DFT results

InCuO in R-3m; MACE-MPA-0 (machine-learned potential) (remark: doubtful: it relaxed to a cell whose proportions differ from the given one's by over 8%); V/N 18.4 A^3/atom
Y₂WMoSi₂C in Cm, +1% [001] uniaxial strain; SOGGA11; V/N 18.1 A^3/atom